Zr2Nb2Rh in I4/mmm by r2SCAN → total magnetic moment per atom 0.00 μB/atom